| Formula | Space group | Functional | Result | lab value |
|---|---|---|---|---|
| BeGeF$_{4}$ | C222$_{1}$, no. 20 | HSE06+D3 | cell volume per atom 14 Å^3/atom | - |
| potassium calcium triiodide | Cmcm, no. 63 | r²SCAN+rVV10 | cell volume per atom 39 Å^3/atom | - |
| MgMnP2O7 | C2 | r2SCAN | calculated density 3.48 g/cm^3; energy above the lowest-energy combination of other phases -4 meV per atom; atomisation energy per atom 5.43 eV per atom | - |
| Ag$_{4}$BeF$_{4}$ (silver beryllium fluoride) | I$\bar{4}$2m, no. 121 | HSE06 | formation energy per atom -1.6 eV per atom | - |
| Mn$_{4}$Ba$_{2}$AsP$_{3}$ | P4mm, no. 99 | r2SCAN | calculated density 5.05 g/cm^3; energy above the lowest-energy combination of other phases 3 meV per atom; atomisation energy per atom 4.04 eV per atom | - |
| NaNi$_{2}$CoO$_{6}$ (sodium nickel cobalt oxide) | C2/m, no. 12 | r²SCAN+rVV10 | calculated density 5.04 g/cm^3; energy above the lowest-energy combination of other phases 20 meV per atom; atomisation energy per atom 4.55 eV per atom | - |
| PSI$_{2}$Br | Pnma, no. 62 | r²SCAN+D4 | calculated smallest direct gap 1.70 eV | - |
| RaAl$_{2}$Se$_{4}$ (radium aluminum selenide) | C222, no. 21 | HSEsol | formation energy per atom -1.4 eV per atom | - |
| RbNaCu$_{2}$O$_{4}$ (rubidium sodium copper oxide) | Pmmn, no. 59 | r²SCAN+rVV10 | G-modulus 20 GPa; tensile modulus 51 GPa | - |
| Ga$_{3}$BeAsTe$_{4}$ | P1, no. 1 | r2SCAN | formation energy per atom -0.4 eV per atom | - |
| calcium zinc oxysulfide | P6$_{3}$mc, no. 186 | HSE06 | calculated band gap 4.1 eV | band gap 3.7 eV (hexagonal) |
| LiNi$_{3}$Ti$_{2}$O$_{9}$ (lithium nickel titanium oxide) | P1, no. 1 | r²SCAN+U | cell volume per atom 10 Å^3/atom | - |